Simulation summary

Ta$_4$Nb$_2$Mo (space group Cmmm) | DFT-PBEsol | electronic density of states near the Fermi level (within about 0.4 eV): 0.945 states/eV per atom | arithmetic mean of the Voigt and Reuss shear moduli: 49.49 GPa | VRH Young's modulus: 137.3 GPa | highest Gamma-point phonon wavenumber of the calculated cell: 319.9 cm^-1 | formation energy referenced to the P6/mmm phases of Ta$_4$Nb$_3$ and Ta$_4$Mo$_3$: -5.342 meV atom⁻¹ | Voigt-Reuss-Hill Poisson ratio ν$_{VRH}$: 0.388
Sr$_5$InAl$_8$ (space group R$\bar{3}$m) | DFT-HSE06 | electronic density of states near the Fermi level (within about 0.4 eV): 0.379 states/eV per atom
Mg$_2$Sc$_3$MnS$_8$ (space group R$\bar{3}$m) | DFT-r2SCAN | electronic density of states near the Fermi level (within about 0.4 eV): 0.146 states/eV per atom | near-E$_F$ spin polarization: 99.71 % | highest spin moment of any atom: 3.958 Bohr magnetons
GeSiC (space group Cm), B substituting for C (site 1 of 2), 1 in 12 | r²SCAN+D3(BJ)-ATM | electronic density of states near the Fermi level (within about 0.4 eV): 0.089 states/eV per atom
Ba4Ir2O9 (space group P-3m1), Br substituting for O (5-fold site), 1 in 18 | DFT-r2SCAN | electronic density of states near the Fermi level (within about 0.4 eV): 0.288 states/eV per atom | near-E$_F$ spin polarization: -75.54 % | total spin magnetic moment of the cell: 7 Bohr magnetons | highest spin moment of any atom: 0.922 Bohr magnetons
Ni$_5$Cu$_7$ (space group P3m1) | DFT-PBEsol | electronic density of states near the Fermi level (within about 0.4 eV): 0.924 states/eV per atom | highest spin moment of any atom: 0.487 Bohr magnetons
Np$_2$Se$_5$ (space group P4$_2$/nmc) | DFT-PBEsol | electronic density of states near the Fermi level (within about 0.4 eV): 1.780 states/eV per atom | near-E$_F$ spin polarization: 91.84 % | highest spin moment of any atom: 3.197 Bohr magnetons
RhCo$_3$Ni$_2$Al$_6$ (space group Fmmm), Pd$_{\mathrm{Ni}}$, 1 out of 4 | DFT-HSE06 | electronic density of states near the Fermi level (within about 0.4 eV): 0.216 states/eV per atom | highest spin moment of any atom: 1.496 Bohr magnetons
V$_4$Fe$_3$Co (space group P4/mmm) | DFT-PBEsol | electronic density of states near the Fermi level (within about 0.4 eV): 1.311 states/eV per atom | near-E$_F$ spin polarization: 44.58 % | highest spin moment of any atom: 1.195 Bohr magnetons
LuPd2Si2 (space group I4/mmm), neutral Si vacancy, 25-atom cell | DFT-PBEsol | electronic density of states near the Fermi level (within about 0.4 eV): 0.498 states/eV per atom
V$_6$RhCu (space group Pm$\bar{3}$), neutral Va$_{\mathrm{Cu}}$, periodic cell with 32 atoms | DFT-HSE06 | electronic density of states near the Fermi level (within about 0.4 eV): 0.720 states/eV per atom
Ag$_2$Cu$_7$Al$_3$ (space group Imm2), neutral Vac$_{\mathrm{Al}}$ (next to 2 Ag and 10 Cu), periodic cell with 36 atoms | DFT-HSE06 | electronic density of states near the Fermi level (within about 0.4 eV): 0.239 states/eV per atom
BaPd$_6$Si$_4$ (space group P$\bar{6}$m2), As$_{\mathrm{Si}}$ (8-fold site), 1 out of 12 | DFT-r2SCAN | electronic density of states near the Fermi level (within about 0.4 eV): 0.405 states/eV per atom
Sc$_3$Hf$_3$MnBi$_2$ (space group P$\bar{6}$2m), neutral Vac$_{\mathrm{Hf}}$, periodic cell with 27 atoms | DFT-HSE06 | electronic density of states near the Fermi level (within about 0.4 eV): 0.458 states/eV per atom | near-E$_F$ spin polarization: 32.01 % | total spin magnetic moment of the cell: 4.094 Bohr magnetons | highest spin moment of any atom: 3.425 Bohr magnetons
HfTaFe$_4$ (space group F$\bar{4}$3m) | MS-B86bl | electronic density of states near the Fermi level (within about 0.4 eV): 0.769 states/eV per atom | near-E$_F$ spin polarization: -23.68 % | highest spin moment of any atom: 1.979 Bohr magnetons
In4NAs2Sb (space group R3m) | rev-vdW-DF2 | electronic density of states near the Fermi level (within about 0.4 eV): 0.135 states/eV per atom
Ti$_6$PdAu (space group Pm$\bar{3}$), Cu$_{\mathrm{Pd}}$, 1 out of 4 | DFT-PBEsol | electronic density of states near the Fermi level (within about 0.4 eV): 1.186 states/eV per atom
alpha-Sr2VO4 (space group I4/mmm), Ru substituting for V, 1 in 5 | DFT-PBEsol | electronic density of states near the Fermi level (within about 0.4 eV): 0.245 states/eV per atom | near-E$_F$ spin polarization: 63.84 % | total spin magnetic moment of the cell: 2 Bohr magnetons | highest spin moment of any atom: 0.464 Bohr magnetons
SnPt$_{15}$Al$_8$ (space group Cm) | DFT-PBEsol | electronic density of states near the Fermi level (within about 0.4 eV): 0.308 states/eV per atom
ordered Ga$_{0.5}$Al$_{0.5}$Bi (space group R3m) | MS-PBEl (remark: doubtful: the k-mesh, or the interpolation on it, may be too coarse) | electronic density of states near the Fermi level (within about 0.4 eV): 0.096 states/eV per atom
rock-salt CrN (space group Fm$\bar{3}$m), Hf$_{\mathrm{Cr}}$, 6.25% Hf-doped | DFT-HSE06 (remark: not the ground state) | electronic density of states near the Fermi level (within about 0.4 eV): 0.064 states/eV per atom | near-E$_F$ spin polarization: -25.85 % | total spin magnetic moment of the cell: 44.4 Bohr magnetons | highest spin moment of any atom: 2.648 Bohr magnetons
Zr$_3$Rh$_2$PdAl$_3$ (space group P31m), Pt$_{\mathrm{Rh}}$, 1 out of 6 | HSE12 | electronic density of states near the Fermi level (within about 0.4 eV): 0.291 states/eV per atom
Nb$_3$Si$_2$ (space group P4/mbm), Hf$_{\mathrm{Nb}}$ (6-fold site), 1 out of 18 | optPBE-vdW | electronic density of states near the Fermi level (within about 0.4 eV): 0.578 states/eV per atom
TaWV$_2$S$_8$ (space group P3m1) | r²SCAN+D3(BJ) | electronic density of states near the Fermi level (within about 0.4 eV): 0.280 states/eV per atom | near-E$_F$ spin polarization: -17.74 % | highest spin moment of any atom: 0.988 Bohr magnetons
La$_8$PtPd$_5$ (space group I$\bar{4}$), neutral Vac$_{\mathrm{Pd}}$ (site 1 of 2), periodic cell with 28 atoms | DFT-HSE06 | electronic density of states near the Fermi level (within about 0.4 eV): 0.782 states/eV per atom
HfRh$_2$Zn (space group P4/mmm), neutral C$_{\mathrm{i}}$, periodic cell with 32 atoms | DFT-HSE06 | electronic density of states near the Fermi level (within about 0.4 eV): 0.222 states/eV per atom
YRhBC (space group P4/nmm), neutral C$_{\mathrm{B}}$, periodic cell with 32 atoms | rMS-RPBEl | electronic density of states near the Fermi level (within about 0.4 eV): 0.407 states/eV per atom
Zr5NiPt2 (space group P-4m2) | DFT-r2SCAN | electronic density of states near the Fermi level (within about 0.4 eV): 0.811 states/eV per atom
CaMgCu (space group Pbcm), neutral Mg-on-Ca antisite, 24-atom cell | DFT-PBEsol | electronic density of states near the Fermi level (within about 0.4 eV): 0.496 states/eV per atom
Sc$_3$Ru$_2$Pt (space group P$\bar{3}$m1), Ag$_{\mathrm{Pt}}$, 1 out of 6 | DFT-r2SCAN | electronic density of states near the Fermi level (within about 0.4 eV): 0.379 states/eV per atom
Ca$_4$Mn$_5$CuNi$_2$As$_8$ (space group Fmm2) | DFT-r2SCAN | electronic density of states near the Fermi level (within about 0.4 eV): 0.345 states/eV per atom | near-E$_F$ spin polarization: 7.63 % | highest spin moment of any atom: 4.026 Bohr magnetons | formation energy referenced to the P$\bar{4}$m2 phases of Ca$_2$Cu$_3$NiAs$_4$ and Ca$_2$Mn$_3$NiAs$_4$: -8.296 meV atom⁻¹
YbAl$_2$ (space group Fd$\bar{3}$m), Ni$_{\mathrm{Al}}$, 1 out of 16 | DFT-HSE06 | electronic density of states near the Fermi level (within about 0.4 eV): 0.439 states/eV per atom